Simulation summary

rev-vdW-DF2 in Quantum ESPRESSO on VASP's geometries predicts that a bilayer of MoSSe (S-Mo-Se from the bottom) on WSe2 midway between AbA BcB and AbA CaC stacking (stacking order: bottom → top, anions: uppercase, in-plane lattices: strained to match) (remark: not checked against measurements; sensitive to the choice of valence shells) has a total energy minus that of the AbA BcB stacking sequence of 19.23 meV per unit cell.